DFT results

compound	system	theory	remark	most stable defect charge state at the valence-band edge of 4H-SiC [e]	stable defect charge in the n-type limit (E$_F$ = E$_{CBM}$) of 4H-SiC [e]
interstitial C atom close to the interface between SiO$_2$ and 4H-SiC(11-20)	defect bonded to 1 O and 1 Si at q = +2 and to 1 O and 2 Si at q = -2, located in amorphous SiO$_2$ 4.6 Å from interface 2	r2SCAN	one site in one model; shallow levels aren't counted; includes a wider rearrangement of the stack; its rebonding leaves an atom further out short of a bond	2	-1
V_O–2H complex near the Al$_2$O$_3$/4H-SiC(0001) interface	0.8 Å into the amorphous Al$_2$O$_3$ from interface 1, the Si face (0001) of 4H-SiC against Al$_2$O$_3$	r2SCAN	one site in one model; shallow levels aren't counted	2	0.00